Simulation summary

Crystal; Symmetry; Theory; Magnetic moment per atom [μB per atom]
Ag2Hg2SiSe3S2; P1; LDA; 0.00
intermetallic Mn2FeRu5; P4/mmm; r²SCAN; 0.02
Sr3O2Te; Immm; r2SCAN+rVV10; 0.00
MgSiF6; R-3; r²SCAN; 0.00